When the gallium self-interstitial in wurtzite GaN (charge +2, spin 1/2, about C3v symmetry, nucleus: Ga with 3 N at 1.94 to 1.95 Å and 6 Ga at 2.43 to 2.51 Å, part of the defect and with the most spin) is calculated with PBEsol on HSE06 geometries, the quadrupole coupling eQVzz/h of ⁶⁹Ga is 1.70 MHz and the net spin on the atom (in its Voronoi cell) is 0.287 electrons.
We ran DD-PBE0 on HSE06 geometries on the vacancy-hydrogen pair (V<sub>Ga</sub>–H<sub>i</sub>) in GaInO<sub>4</sub>Zn (P2/m) (Ga and Zn ordered in rows, charge -1, spin 1/2, about C1 symmetry, nucleus: Ga with 5 O at 1.89 to 2.15 Å, 3.86 Å from the atom with the most spin) (remark: this charge is never the stable one) and found that its quadrupole coupling eQVzz/h of ⁶⁹Ga is 6.73 MHz and its net spin on the atom (in its Voronoi cell) is 0.001 electrons.
When the aluminum-oxygen pair (Al<sub>Ga</sub>–O<sub>i</sub>) in monoclinic Ga<sub>2</sub>O<sub>3</sub> (charge +1, spin 1/2, on the Ga site with 6 O at a mean 2.00 Å, about C1 symmetry, nucleus: Ga with 4 O at 1.79 to 2.06 Å, 2.41 Å from the atom with the most spin) is calculated with DD-PBE0 on HSE06 geometries, the quadrupole coupling eQVzz/h of ⁶⁹Ga is 78.1 MHz and the net spin on the atom (in its Voronoi cell) is -0.002 electrons.